DFT results

HfCl4 adsorbed on a full inhibitor layer of pivalic acid (bound by tBuCOOH + OH* → C5H9O2* + H2O; 3.3 per nm²), less one molecule per cell, on amorphous HfO<sub>2</sub> with 6.7 OH/nm² (1.19 nm² cell) was studied in transition-state theory on r2SCAN+rVV10 (remark: not checked against measurements; one patch of a glass that a learned potential made; with estimated vibrations), where its Arrhenius activation energy of molecular desorption (250 °C) equals 1.92 eV, its log10 of the prefactor of molecular desorption in s⁻¹ (250 °C) equals 18.2, its log10 of the rate constant of molecular desorption in s⁻¹ (150 °C) equals -4.7, its log10 of the rate constant of molecular desorption in s⁻¹ (250 °C) equals -0.3 and its log10 of the rate constant of molecular desorption in s⁻¹ (350 °C) equals 2.7.
HfCl4 adsorbed on a full inhibitor layer of 3-hexyne (bound by hexyne + H* → C6H11*; 2.8 per nm²) on native copper oxide modeled as Cu<sub>2</sub>O(100) with 5.6 bridging OH nm⁻² (1.43 nm² cell) was studied in transition-state theory on r2SCAN+rVV10 (remark: not checked against measurements; it binds more strongly between the inhibitors; with estimated vibrations), where its Arrhenius activation energy of molecular desorption (250 °C) equals 1.52 eV, its log10 of the prefactor of molecular desorption in s⁻¹ (250 °C) equals 18.2, its log10 of the rate constant of molecular desorption in s⁻¹ (250 °C) equals 3.5 and its log10 of the rate constant of molecular desorption in s⁻¹ (350 °C) equals 5.8.
Within transition-state theory on rev-vdW-DF2//r2SCAN+rVV10, HfCl4 adsorbed on a full inhibitor layer of aniline (bound by aniline → C6H6N* + ½ H2; 3.9 per nm²), less one molecule per cell, on Mo(110), with half a layer of O in threefold hollows (2×1) (1.82 nm² cell) (remark: not checked against measurements; it binds more strongly between the inhibitors; rates may be too high at low temperature; with estimated vibrations) is found to have a Arrhenius activation energy of molecular desorption (250 °C) of 0.42 eV, a log10 of the rate constant of molecular desorption in s⁻¹ (150 °C) of 11.5, a log10 of the rate constant of molecular desorption in s⁻¹ (250 °C) of 12.4 and a log10 of the rate constant of molecular desorption in s⁻¹ (350 °C) of 13.1.
Within transition-state theory on rev-vdW-DF2//r2SCAN+rVV10, MoO2Cl2 adsorbed on a full inhibitor layer of aniline (bound by aniline → C6H6N* + H*; 2.7 per nm²), less one molecule per cell, on bare NiSi(010) slab cut from the Pnma cell with b as its shortest edge (1.13 nm² cell) (remark: not checked against measurements; the slab has a lower form; with estimated vibrations) is found to have a Arrhenius activation energy of molecular desorption (400 °C) of 2.25 eV, a log10 of the rate constant of molecular desorption in s⁻¹ (250 °C) of -3.5, a log10 of the rate constant of molecular desorption in s⁻¹ (400 °C) of 1.3 and a log10 of the rate constant of molecular desorption in s⁻¹ (550 °C) of 4.4.